DFT results

Task: estimate the DFT-PBEsol result for Ir4Mo11Ta in P1 (far configuration).
Answer: density of states within about 0.4 eV of the Fermi level 1.034 states/eV per atom and interaction energy of the pair (negative for attraction) 0.005 eV

Q: What does DFT-HSE06 give for the (100) W2B3 surface in Imm2 (9.1 Å thick)?
A: The work function is 5.14 eV.

Task: estimate the SevenNet-0+D3(BJ) (machine-learned potential) result for HgCd5O6 in C2/m.
Answer: energy of formation -0.97 eV/atom

Task: estimate the DFT-r2SCAN result for B substituting for C (site 1 of 3) in Y4C5 in Pbam (1 in 20) (remark: doubtful: the cells may differ in a second way, such as a distortion that only some of them made, so their differences needn't come from the stated change).
Answer: density of states within about 0.4 eV of the Fermi level 0.332 states/eV per atom

Q: What does DFT-r2SCAN give for the (110) In2K3Br5 surface in I4/mmm (6.5 Å thick)?
A: The electron affinity is 1.69 eV.

Task: estimate the DFT-r2SCAN result for a neutral silver-on-palladium antisite defect (Ag_Pd) (12-fold site) in Ag2Pd5Te in I4mm (supercell size: 32 atoms).
Answer: density of states within about 0.4 eV of the Fermi level 0.413 states/eV per atom

Q: What does DFT-HSE06 give for a neutral Sn vacancy in a sheet of SnTeS4 (36-atom cell)?
A: The electron affinity is 5.92 eV.

Q: What does HISS give for the (11-20) Co2Rh3Ru surface in P3m1 (4.0 Å thick)?
A: The density of states within about 0.2 eV of the Fermi level is 0.193 states/eV per atom, the spin polarisation near the Fermi level is 22.78 % and the largest spin moment on one atom is 2.316 μB.

Q: What does r2SCAN+SOC give for a neutral vacant palladium site (Va_Pd) (6-fold site) in PdZrMg in P31m (27-atom cell, chemical potentials of the pure elements) (remark: doubtful: it includes the strain energy of another functional's geometry)?
A: The defect formation energy is 1.32 eV.

Task: estimate the DFT (LDA) result for alpha-NiS in P63/mmc (remark: doubtful).
Answer: mean Fermi velocity 3.731 10⁵ m/s

Task: estimate the DFT (LDA) result for a silicon atom occupying a bismuth lattice site (Si_Bi) in a sheet of BiSrSe2F (1 of 4 replaced) (remark: doubtful).
Answer: work function 4.63 eV

Q: What does DFT-HSE06 give for Hg2Zn3Se2STe2 in Cm?
A: The energy of mixing from Hg2Zn3Se3Te2 and Hg2Zn3S3Te2 in the Cm structure is 0.340 meV/atom.

Task: estimate the DFT-r2SCAN result for a cobalt atom occupying a palladium lattice site (Co_Pd) in InPdTi6 in Pm-3 (1 of 4 replaced).
Answer: lattice constant a 5.117 Å, mean distance from the doped site to its 12 nearest neighbours 2.782 Å and change in volume per atom -0.981 %

Task: estimate the DFT-r2SCAN result for the (11-20) Cu2NiSr surface in R3m (6.2 Å thick).
Answer: mean distance to the nearest neighbour 2.474 Å, distance between the film's outermost nuclei 4.483 Å and shortest distance between two atoms 2.318 Å

Task: estimate the DFT-HSE06 result for the (110) Ba2As surface in Fm-3m (13.6 Å thick) (remark: doubtful: it includes the strain energy of another functional's geometry).
Answer: surface energy 0.45 J/m2

Q: What does DFT-PBEsol give for the (010) surface of Ga2Al3As4Sb in Imm2 (8.2 Å film)?
A: The surface energy is 0.71 J/m2.

Task: estimate the r2SCAN+D3(BJ)-ATM+SOC result for the (100) surface of Mg2HgZnS4 in I-42m (11.3 Å film) (remark: doubtful: it includes the strain energy of another functional's geometry).
Answer: surface energy 1.17 J/m2

Task: estimate the DD-r2SCANH result for a gold atom occupying a magnesium lattice site (Au_Mg) in ZrMg2O4 in I41/amd (1 of 8 replaced) (remark: doubtful).
Answer: theoretical widest gap near the Fermi level 3.207 eV

Q: What does B1WC give for an antimony atom occupying a phosphorus lattice site (Sb_P) (site 3 of 4) in In3P2As in Pm (12.5% Sb doping)?
A: The theoretical widest gap near the Fermi level is 0.677 eV and the theoretical gap between filled and empty levels is 0.677 eV.

Q: What does DFT-r2SCAN give for an aluminum atom occupying a zinc lattice site (Al_Zn) (site 1 of 4) in Zn7CdO8 in Amm2 (1 of 14 replaced)?
A: The lattice constant a is 6.574 Å, the lattice constant b is 7.760 Å, the lattice constant c is 8.028 Å, the mean distance from the doped site to its 4 nearest neighbours is 1.791 Å and the change in volume per atom is -0.283 %.

Q: What does DFT-PBEsol give for the (11-20) Ga2NiBa surface in R-3m (10.4 Å thick)?
A: The surface energy is 0.93 J/m2.

Task: estimate the DFT (LDA) result for the (110) bismuth trifluoride surface in Cmcm (13.7 Å thick) (remark: doubtful: it includes the strain energy of another functional's geometry).
Answer: surface energy 0.57 J/m2

Q: What does PBEsol+DMFT give for a copper atom occupying a nickel lattice site (Cu_Ni) (next to 8 Ni and 5 Si) in Ni3IrSi2 in Pmc21 (1 of 12 replaced)?
A: The largest lasting moment of a d shell in the paramagnet is 0.033 μB and the largest instantaneous moment of a d shell is 0.974 μB.

Task: estimate the SOGGA result for a (100) thin film of Co4FeGe (thickness ≈ 15 Å, indices referred to the ordered cell).
Answer: density of states within about 0.2 eV of the Fermi level 1.145 states/eV per atom, spin polarisation near the Fermi level -57.93 % and largest spin moment on one atom 2.409 μB

Q: What does DFT-r2SCAN give for YLaSr2O8 in Cm?
A: The energy of formation is -2.50 eV/atom.

Q: What does rVV10 give for an ultrathin sheet of molybdenum ditelluride in P63mc (layer count 1)?
A: The cleavage energy is 0.43 J/m2.

Task: estimate the DFT-HSE06 result for Ga2CaAsPO7 in R3.
Answer: energy of formation -2.03 eV/atom

Task: estimate the DFT-r2SCAN result for a neutral interstitial hydrogen atom (H_i) in Al3Cu2NiIr2 in Cmm2 (supercell size: 32 atoms).
Answer: largest shift of a host atom 0.095 Å

Task: estimate the DFT-PBEsol result for the (10-10) CaSr2O3 surface in P-3m1 (9.2 Å thick).
Answer: surface energy 1.60 J/m2

Task: estimate the WC result for the (100) BaLi2As2 surface in I4/mmm (13.5 Å thick) (remark: doubtful: it includes the strain energy of another functional's geometry).
Answer: surface energy 0.86 J/m2

Q: What does GFN1-xTB (tight binding) give for Ti4ZnN3 in P63/mmc?
A: The elastic constant C44 is 78.64 GPa and the Poisson's ratio (Hill average) is 0.281.

Task: estimate the MS0 result for a platinum atom occupying a lithium lattice site (Pt_Li) in Sr2LiSiO4F in P21/m (1 of 4 replaced).
Answer: net spin moment of the cell 1 μB and largest spin moment on one atom 0.632 μB